compound, space group, system, theory, E_form [eV]
tetratantalum hafnium pentacarbide, #12, "neutral Ta vacancy (site 2 of 2), 30 atoms per supercell, pure elements as reference", DFT-PBEsol, 5.09